Calculated properties

Q: What does r2SCAN give for MgHg3STe3 in Amm2?
A: The volume is 32.7 Å³/atom.

Q: What does MS-B86bl give for trigonal WTi$_{2}$SiC$_{4}$ in #156?
A: The density of states within about 0.4 eV of the Fermi level is 0.339 states/eV per atom.

Q: What does LDA give for the (101) facet of tetragonal CrAl in #129 (10.6 Å film)?
A: The theoretical band gap is 0.00 eV.

Q: What does r2SCAN give for Sn$_\text{V}$ in tetragonal VW$_{2}$B$_{2}$ in #127 (1 in 6)?
A: The substitution energy is 4.63 eV.

Task: estimate the MS2 result for Cr substituting for Ge in GeCu2O4 in C2/c (1 in 4).
Answer: net spin moment of the cell 2 μB and largest spin moment on one atom 1.685 μB

Task: estimate the HSEsol result for In$_\text{Y}$ in tetragonal YB$_{4}$ (yttrium tetraboride) in #127 (1 in 8).
Answer: density of states within about 0.4 eV of the Fermi level 0.105 states/eV per atom

Task: estimate the ωB97X result for rhombohedral Pb$_{2}$HfZrO$_{6}$ in #148 (remark: doubtful: it includes the strain energy of another functional's geometry).
Answer: energy of mixing from PbZrO3 and PbHfO3 in the R-3c structure 0.177 meV/atom

Task: estimate the AM05 result for the (100) facet of monoclinic Tl$_{2}$HgBr$_{4}$ in #12 (11.8 Å film).
Answer: ionization potential 5.83 eV

Q: What does r2SCAN give for neutral V$_\text{Cr}$ in cubic Ta$_{2}$CrRu in #225 (32-atom cell)?
A: The mean outward shift of the defect site's first shell of neighbours is -0.025 Å and the largest shift of a host atom is 0.025 Å.

Q: What does MS2 give for Cs2MgBr3Cl in Immm (remark: doubtful: it includes the strain energy of another functional's geometry)?
A: The energy of mixing from Cs2MgCl4 and Cs2MgBr4 in the I4/mmm structure is -3.750 meV/atom.

Q: What does r2SCAN give for tetragonal Sc$_{5}$GeTe$_{4}$ in #87?
A: The volume is 24.7 Å³/atom.

Task: estimate the HSE06 result for monoclinic GaNbO$_{4}$ (gallium niobate) in #12.
Answer: theoretical widest gap near the Fermi level 5.213 eV and theoretical gap between filled and empty levels 5.213 eV

Q: What does r²SCAN+rVV10 give for tetragonal ScV$_{3}$Ru$_{4}$ in #123?
A: The density of states within about 0.4 eV of the Fermi level is 1.149 states/eV per atom.

Q: What does PBEsol+DMFT give for neutral V$_\text{La}$ in cubic SrLaCoH$_{6}$ in #216 (36-atom cell)?
A: The largest lasting moment of a d shell in the paramagnet is 0.307 μB and the largest instantaneous moment of a d shell is 1.292 μB.

Q: What does SOGGA11 give for Al$_\text{Ga}$ (site 1 of 2) in monoclinic In$_{3}$GaAs$_{4}$ in #8 (1 in 6) (remark: doubtful: it includes the strain energy of another functional's geometry)?
A: The substitution energy is -0.72 eV.

Task: estimate the rVV10 result for a 2D form of monoclinic Hf$_{3}$SnSe$_{8}$ in #10 (2 layers).
Answer: work function 5.90 eV

Task: estimate the HISS result for the (110) facet of tetragonal V$_{3}$Cr$_{2}$Ru in #123 (8.2 Å film).
Answer: theoretical band gap 0.00 eV

Q: What does PBEsol give for neutral V$_\text{Y}$ in hexagonal Y$_{3}$PtAl$_{3}$Si$_{2}$ in #189 (27-atom cell, from the pure elements)?
A: The formation energy is 3.05 eV.

Q: What does optPBE-vdW give for tetragonal Co$_{9}$B$_{2}$Ge$_{4}$ in #121?
A: The density of states within about 0.4 eV of the Fermi level is 0.870 states/eV per atom, the spin polarisation near the Fermi level is -23.29 % and the largest spin moment on one atom is 0.547 μB.

Task: estimate the MACE-MPA-0 (machine-learned potential) result for SrNb2O6 in C2/m.
Answer: elastic Debye temperature 400.7 K

Experiment gives Np (P4/nmm) a band gap of 0 eV (β, metallic, no gap).
Q: What does r²SCAN+SOC give for Np in P4/nmm?
A: The theoretical band gap is 0.00 eV.

Task: estimate the PBEsol result for neutral V$_\text{Mo}$ in cubic TaW$_{2}$Mo in #216 (32-atom cell, from the pure elements).
Answer: formation energy 3.83 eV

Q: What does r²SCAN+SOC give for neutral V$_\text{S}$ (site 2 of 4) in orthorhombic In$_{3}$Ga$_{3}$S$_{8}$ in #44 (28-atom cell, from the pure elements) (remark: doubtful: it includes the strain energy of another functional's geometry)?
A: The formation energy is 1.48 eV.

Task: estimate the PBEsol result for hexagonal Y$_{3}$MnAl$_{3}$SiGe in #174.
Answer: density 4.922 g/cm³, mean distance to the nearest neighbour 2.710 Å, lattice constant a 6.856 Å, lattice constant c 4.172 Å, mean distance from Ge to its 9 nearest neighbours 2.866 Å and mean distance from Si to its 9 nearest neighbours 2.848 Å